First-principles data

formula & system & functional & remark & result \\
\hline
bare α-Al2O3(0001) & recoil ejection of Al from the surface, Al recoil perpendicular to and away from the surface, site 1.01 Å below the outermost atom, 6 Al–O surface bonds, cell area 1.37 nm², 0 K & r2SCAN molecular dynamics & not checked against measurements; it probably has to squeeze past another atom; from the kinematics of one elastic head-on hit from behind, so not a sputtering threshold & incident He ion energy E$_{i}$ at which T$_{max}$ reaches the recoil threshold 54.5 eV; incident Ne ion energy E$_{i}$ at which T$_{max}$ reaches the recoil threshold 25.1 eV; incident Ar ion energy E$_{i}$ at which T$_{max}$ reaches the recoil threshold 25.5 eV; incident Kr ion energy E$_{i}$ at which T$_{max}$ reaches the recoil threshold 33.3 eV; incident Xe ion energy E$_{i}$ at which T$_{max}$ reaches the recoil threshold 43.4 eV; minimum incident electron energy to transfer the threshold recoil energy 244 keV \\
regular Si-O bond near the interface of HfO2/SiO2 on Si(001) & 1.7 Å into the amorphous SiO2 from interface 1, the upper (001) face of Si against SiO2, total charge 0, reaction: among the atoms of Si-O + H2, a step that breaks Hf-H and H-H and forms O-H and Si-H & HISS & one path at one site in one model; a more direct path may be much lower; not checked against measurements & forward barrier height 3.10 eV; reverse reaction barrier 1.08 eV \\
amorphous Si$_{3}$N$_{4}$ with 4.3×10¹⁴ cm⁻² NH$_{2}$ and 4.3×10¹⁴ cm⁻² NH & reaction NH2* + CF3C2H4SH → C3H4F3S* + NH3, in-plane cell area 1.16 nm² & r2SCAN+rVV10 & this method missed its lab check on barriers; its edge-sharing tetrahedra may be unusually reactive; one patch of a glass that a learned potential made; the slab has a lower form & activation energy E$_{a}$ referenced to the adsorbed state 0.94 eV; transition-state energy relative to the separated reactants 0.15 eV \\
amorphous InGaZnO4 (cooled at 3 K/ps) & Ga atom (bonded to 4 O at 1.81 to 1.95 Å), defect-free, quenched sample 3 & r2SCAN with semicore states & such values missed their lab check; a learned potential made the glass & nuclear quadrupole coupling constant C_Q of ⁷¹Ga 18.7 MHz \\
gas-phase reaction Zr(N(CH3)2)4 + cyclo[CH2SiH2CH2SiH2] → Zr(CH2SiH2CH2SiH2N(CH3)2)(N(CH3)2)3 & second reactant: a molecular model of a carbosilane ring of two Si; surface modeled: a low-k organosilicate & transition-state theory with Eckart tunneling on PW6B95-D3(BJ)//ωB97X-D3(BJ) & not checked against measurements; another of the model's groups binds in the highest saddle, which may lie too low & log10 of the bimolecular rate constant in cm³/(molecule·s) at 100 °C (high-pressure limit) -20.0; log10 of the bimolecular rate constant in cm³/(molecule·s) at 200 °C (high-pressure limit) -19.3; log10 of the bimolecular rate constant in cm³/(molecule·s) at 300 °C (high-pressure limit) -18.8; log10 of the bimolecular rate constant in cm³/(molecule·s) at 400 °C (high-pressure limit) -18.4 \\
a 2-atom Au cluster on bare ZrN(100) & lowest heaped or upright form & r2SCAN+rVV10 & the program warned about an electronic state & closest Au···Au contact within the cluster 2.48 Å; minimum distance to surface N atoms 2.07 Å; cluster charge by Bader (QTAIM) partitioning -0.59 e; cluster-projected net spin moment, Hirshfeld scheme 0.0 μB; metal–support adhesion energy of the whole cluster, with the free cluster held in its adsorbed shape (positive if bound) 2.93 eV \\
polar orthorhombic (Pca21) Hf$_{0.5}$Zr$_{0.5}$O$_{2}$ with Ce on 25% of the cation sites & fully relaxed, single Hf$_{12}$Zr$_{12}$Ce$_{8}$O$_{64}$ SQS & r2SCAN+rVV10 & - & effective coordination number of O 3.3; mean O bond length 2.171 Å \\
non-crystalline HfO$_{2}$ on top of a single WS$_{2}$ monolayer & O atom (bonded to 4 Hf at 2.06 to 2.30 Å; 5.9 Å into the amorphous HfO2 from the interface) in a stack & r2SCAN ΔSCF on HSE06+D3(BJ) geometries & atoms' shifts narrowly missed their lab check; one small model of the interface & O 1s chemical shift from the average binding energy in the bulk-like region of the amorphous HfO$_{2}$ 0.30 eV \\
outward transport of oxygen atoms at the NiSi$_{2}$ (111) facet terminated by silicon & oxygen at 2.0 atoms per nm², moving from its lowest energy minimum at depths of 2.58 to 5.16 Å to its lowest at depths up to 2.58 Å & r2SCAN+rVV10 + harmonic transition-state theory on rescaled rev-vdW-DF2 geometries and vibrations & not checked against measurements; a whole plane shifted sideways, so it may depend on the slab's size & base-10 logarithm of the rate constant in s⁻¹ at 200 °C 3.4; base-10 logarithm of the rate constant in s⁻¹ at 300 °C 5.1; base-10 logarithm of the rate constant in s⁻¹ at 400 °C 6.2 \\
gaseous SiH3(NEt2) & name: (diethylamino)silane & binary-encounter-Bethe (BEB) theory on Hartree-Fock orbitals with an ωB97M-V threshold & not checked against measurements & total EI cross section (10 eV) 0.296 Å²; total EI cross section (12 eV) 0.639 Å²; total EI cross section (15 eV) 1.97 Å²; total EI cross section (20 eV) 5.68 Å²; total EI cross section (30 eV) 11.4 Å²; total EI cross section (50 eV) 16.0 Å² \\
HCOO* on O-precovered Ru(0001), 11.8 O nm⁻² & slab cell with a surface area of 1.02 nm² & RPBE//rev-vdW-DF2 & the same calculation in rev-vdW-DF2 missed its lab check on clean surfaces & formation energy referenced to gas-phase H$_{2}$O, CH$_{4}$ and H$_{2}$ 2.88 eV; adsorption energy penalty vs. the clean surface (positive = weaker binding) 1.31 eV \\
bimolecular gas-phase exchange MoO$_{2}$I$_{2}$ + SiH(CH$_{3}$)$_{3}$ → MoH(O)$_{2}$I + SiI(CH$_{3}$)$_{3}$ & - & transition-state theory with Eckart tunneling on ωB97M-V//ωB97X-D3(BJ) & not checked against measurements & log10 of the bimolecular rate constant in cm³/(molecule·s) at 100 °C (high-pressure limit) -26.5; log10 of the bimolecular rate constant in cm³/(molecule·s) at 200 °C (high-pressure limit) -24.1; log10 of the bimolecular rate constant in cm³/(molecule·s) at 300 °C (high-pressure limit) -22.5; log10 of the bimolecular rate constant in cm³/(molecule·s) at 400 °C (high-pressure limit) -21.4 \\